DFT results

α-cristobalite SiO2(101) with 4.9 single silanols per nm², W atom (in Cl2H2O2W; bonded to 2 O and 2 Cl, and to 2 O of the surface) of the adsorbed product of the step O-WCl3(OH)* + H2O → O-WCl2(OH)2* + HCl (earlier: WCl5 binds at O-H and loses Cl as HCl, then H2O replaces the grafted group's Cl with OH, releasing HCl), coverage 0.61 per nm² / r²SCAN ΔSCF on r²SCAN+rVV10 geometries (remark: not checked against measurements; the product may have lower forms; about the mean of a spin-split line; less sure for a transition metal in a compound) / W 4f7/2 binding energy shift relative to W bonded to 6 F in gas-phase WF6 -4.79 eV / W 4f7/2 BE shift, initial-state part (reference: W bonded to 6 F in gas-phase WF6) -3.19 eV / final-state effect on the W 4f7/2 core-electron binding energy shift from W bonded to 6 F in gaseous WF6 -1.60 eV